First-principles data

| Formula | Symmetry | Theory | Result |
|---|---|---|---|
| ZnInAlS4 | I-4 | DFT (r2SCAN) | zinc phonon band centre 144 cm^-1; indium phonon band centre 126 cm^-1; aluminum phonon band centre 335 cm^-1; sulfur phonon band centre 258 cm^-1 |
| theta-aluminum oxide | - | DFT (r2SCAN) | aluminum phonon band centre 451 cm^-1; oxygen phonon band centre 532 cm^-1 |